First-principles data

At the r2SCAN level, NbGe [P213] shows a closest Nb–Ge contact distance of 2.60 Å.
According to r2SCAN, TaVMn$_{2}$ [No. 51] has an absorption cross section per particle volume (C$_{abs}$/V) for a small sphere immersed in water, 400 to 700 nm of 8.9 μm²/μm³ and an absorption cross section per particle volume (C$_{abs}$/V) for a small sphere immersed in water, 700 to 1350 nm of 4.4 μm²/μm³.
According to r2SCAN+rVV10, PdAu$_{2}$Bi$_{6}$ [No. 14] has an electronic density of states at the Fermi level N(E$_{F}$) of 0.48 per eV per atom.
At the r2SCAN level, NiPt$_{3}$Cu$_{2}$ [No. 123] shows a closest Ni–Pt contact distance of 2.60 Å and a closest Pt–Cu contact distance of 2.64 Å.
At the r2SCAN level, Y$_{3}$Rh$_{2}$Pt [No. 123] (remark: metallic, and in good metals electrons carry most of the heat) shows a bulk-to-shear modulus ratio of 3.39, a longitudinal speed of sound of 4.26 km s⁻¹, a shear wave velocity of 1.96 km s⁻¹, an average sound velocity of 2.21 km s⁻¹, a Debye temperature of 241 K and a minimum lattice thermal conductivity of 0.61 W/(m K).
At the r2SCAN level, La$_{8}$Ga$_{2}$Bi [No. 12] shows an absorption cross section per particle volume (C$_{abs}$/V) for a small sphere immersed in water, 400 to 700 nm of 17 μm²/μm³ and an absorption cross section per particle volume (C$_{abs}$/V) for a small sphere immersed in water, 700 to 1350 nm of 4.0 μm²/μm³.
At the r2SCAN level, YPdPtAu [No. 47] shows a ρλ along the worst axis of 56.3 ×10⁻¹⁶ Ω m².
According to r2SCAN+rVV10 shifted to the HSE06 gap, K$_{2}$SnTe$_{3}$ [No. 64] has a computed absorption onset energy minus bandgap of 0.42 eV, an optical absorption edge at 10 μm⁻¹ (direct transitions only) of 2.19 eV, an α at 589 nm (direct transitions only) of 1.7 per μm and a theoretical maximum power conversion efficiency of a 0.5 μm thick solar cell from direct absorption of 18.3 %.
At the r2SCAN level, Ti$_{6}$Pd$_{5}$Au [No. 71] shows a stiffness matrix element C$_{44}$ of 83.8 GPa, a stiffness matrix element C$_{55}$ of 104 GPa and a stiffness matrix element C$_{66}$ of 84.1 GPa.
According to r2SCAN, ScMg$_{2}$Zn$_{6}$ [No. 191] has a bulk modulus K of 72 GPa.
At the r2SCAN+rVV10 level, Pb$_{6}$WO$_{6}$(BO$_{3}$)$_{2}$ [No. 63] shows a splitting of the top two valence bands of 0.40 eV.
At the r2SCAN+rVV10 shifted to the HSE06 gap level, RbUOSe$_{2}$ [No. 11] shows a computed absorption onset energy minus bandgap of 0.11 eV, an optical absorption edge at 10 μm⁻¹ (direct transitions only) of 3.66 eV, an α at 589 nm (direct transitions only) of 0.00 per μm and a theoretical maximum power conversion efficiency of a 0.5 μm thick solar cell from direct absorption of 3.6 %.
At the r2SCAN+rVV10 level, MnSn$_{4}$Se$_{5}$ [No. 79] shows a closest Mn–Se contact distance of 2.68 Å and a closest Sn–Se contact distance of 2.85 Å.
According to r2SCAN, Sc$_{4}$SnAsTe$_{2}$ [No. 10] has a number of electrons in occupied 3d states per Sc atom of 1.8, a Sc 3d-band center vs. E$_{F}$ (occupied states) of -2.64 eV, a number of electrons in occupied 5s states per Sn atom of 1.4, a Sn 5s-band center vs. E$_{F}$ (occupied states) of -7.74 eV, a number of electrons in occupied 5p states per Sn atom of 3.4 and a Sn 5p-band center vs. E$_{F}$ (occupied states) of -2.07 eV.
According to r2SCAN, Y$_{2}$Pt$_{3}$Zn$_{5}$ [No. 36] has a computed SOC-corrected band gap of 0.00 eV.
According to r2SCAN, YTa$_{2}$CrC$_{4}$ [No. 63] has a maximum local spin magnetic moment μ$_{spin}$ within a sphere of 0.63 μ_B.
At the r2SCAN level, Ir4InSb12 [Im-3] shows an interband contribution to ε$_{2}$ at 3 eV of 31 and an interband contribution to ε$_{2}$ at 5 eV of 11.
At the r2SCAN level, Sc$_{2}$MgGaN [No. 123] shows a bare Drude plasma energy of 1.28 eV, a position of the lowest plasmon resonance of 13.84 eV, a solar absorptance of an opaque sample of 54 %, a luminous transmittance T$_{lum}$ for a 10 nm thin film of 27 %, a hyperbolic bandwidth of 0.00 eV and a ⟨ε$_{2}$^inter⟩ (800–2500 nm) of 20.
At the r2SCAN level, FeNi$_{12}$Rh$_{5}$ [No. 65] shows a magnetic moment on the iron atom of 3.20 μ_B.
At the r2SCAN level, Ta$_{6}$CrRu$_{3}$ [No. 11] shows an average Bader charge of Ta of 0.67 e, an average Bader charge of Cr of -0.18 e and an average Bader charge of Ru of -1.27 e.
According to HSE06, Sr$_{2}$AlUO$_{6}$ [No. 225] has a computed minimum vertical gap between the valence and conduction bands of 4.23 eV.
According to r2SCAN+rVV10, La$_{3}$YSc$_{3}$Se$_{8}$ [No. 166] has an ε$_{1}$ at 633 nm of 0.95 and an imaginary permittivity ε″ at 633 nm of 2.1.
At the r2SCAN with spin–orbit coupling level, Sr$_{8}$AsP$_{3}$Br$_{4}$ [No. 166] shows a r2SCAN-calculated gap including spin-orbit effects of 1.70 eV.
At the r2SCAN level, Ti5NbAl4 [P4/mmm] shows a saturation magnetisation μ_0M_s of 0.072 T and a spin polarization at the Fermi level of 9 %.
At the r2SCAN+rVV10 level, PdSCl$_{2}$ [No. 2] shows a closest S–Cl contact distance of 2.06 Å, a closest Pd–S contact distance of 2.27 Å and a closest Pd–Cl contact distance of 2.39 Å.
According to r2SCAN, Ti$_{6}$Nb$_{5}$Pt [No. 71] has an ε$_{1}$ at 633 nm of -6.0 and an imaginary permittivity ε″ at 633 nm of 23.
At the r2SCAN level, WC-type MoN shows a ⟨V$_{Bader}$⟩(Mo) of 11.1 Å³ and a ⟨V$_{Bader}$⟩(N) of 9.1 Å³.
According to r2SCAN, Sr$_{2}$NiPdGa$_{4}$ [No. 38] has a wavelength of the dip in R(λ) of 460 nm and a minimum reflectance of the dip of 41 %.
At the r2SCAN level, Sr$_{2}$Ru$_{2}$CP$_{2}$ [No. 12] shows a stiffness matrix element C$_{46}$ of 2.0 GPa.
At the r2SCAN level, KAcCr$_{2}$O$_{8}$ [No. 164] shows an abs(C$_{Q}$) for Cr of 3.44 MHz, a highest pure quadrupole resonance frequency of chromium of 1.72 MHz, an electric field gradient V$_{zz}$ at Ac of -39.1 ×10²¹ V/m² and an EFG asymmetry parameter η at the Ac site of 0.00.
According to r2SCAN, ordered W$_{0.4}$Mo$_{0.6}$ [No. 139] has a stiffness matrix element C$_{11}$ of 519 GPa, a stiffness matrix element C$_{12}$ of 180 GPa, a stiffness matrix element C$_{13}$ of 178 GPa, a stiffness matrix element C$_{33}$ of 520 GPa, a stiffness matrix element C$_{44}$ of 124 GPa and a stiffness matrix element C$_{66}$ of 124 GPa.
At the r2SCAN with spin–orbit coupling level, SrAlNbO5 [C2/c] shows a SOC-induced valence-band spin splitting of 0.00 meV, a valence-band linear Rashba/Dresselhaus spin-splitting coefficient of 0.00 eV Å, a conduction band spin-splitting energy of 0.00 meV and a conduction-band spin-splitting coefficient α of 0.00 eV Å.